rubidium silicate (space group Cmce); HSE06; theoretical least direct gap: 5.02 eV; density: 3.61 g/cm³; energy above competing phases: 17 meV/atom
AgTa2F12 (silver tantalum fluoride) (space group P-1); HSE06; theoretical least direct gap: 3.19 eV